DFT results

- Au2CuPbTe4 [Fmm2]: DFT (r2SCAN) length of lattice vector c 12.54 Å, density ρ 7.834 g/cc, mean NN distance 2.642 Å, mean separation ⟨d⟩ between lead and its 4 closest neighbors 2.958 Å